Computed values

| formula | space group | system | functional | remark | result |
|---|---|---|---|---|---|
| rhombohedral HfTaV2O6 | No. 146 | at the lattice parameters of TiTaV2O6 | HSE06 | - | maximum site-projected spin moment 2.504 μB |
| triclinic CsSe3 | No. 2 | +1.6% strain applied along the [001] axis | PBE0 | - | calculated lowest direct band-gap energy E_dir 2.535 eV |
| tetragonal ZnTl2CdF6 | No. 123 | under an applied pressure of 3 GPa | RS-DDH | doubtful: the step to a band edge, which was taken from another method's bands, may not hold here | calculated band gap E_g 5.92 eV |
| tetragonal AgGa4AlSe8 | No. 111 | - | MS2 | - | E_f -0.60 eV/atom |